compound  system  functional  remark  spin splitting of the conduction band edge (minority minus majority) [eV]
2H-phase MoSe2 (P63/mmc) with 1.56% P-for-Se substitution (dopant concentration 5.0×10²⁰ cm⁻³)  bulk layered material, ordered neutral dopants, lattice constants fixed at pristine r2SCAN+rVV10 values, SOC neglected  TASK on r2SCAN+rVV10 geometries  not checked against measurements  0.002